At the DFT (r2SCAN) level, orthorhombic SrRhGa<sub>4</sub> (Pmma, #51) shows a 4d-projected local density of states at the Fermi level per eV per strontium atom of 0.21, a 4d-projected local density of states at the Fermi level per eV per rhodium atom of 0.24, a 4s-projected local density of states at the Fermi level per eV per gallium atom of 0.031 and a 4p-projected local density of states at the Fermi level per eV per gallium atom of 0.23.
At the DFT (r2SCAN) level, hexagonal ZrPtGa (P-62m, #189) shows a 4d-projected local density of states at the Fermi level per eV per zirconium atom of 0.35, a 5d-projected local density of states at the Fermi level per eV per platinum atom of 0.096, a 4s-projected local density of states at the Fermi level per eV per gallium atom of 0.010 and a 4p-projected local density of states at the Fermi level per eV per gallium atom of 0.11.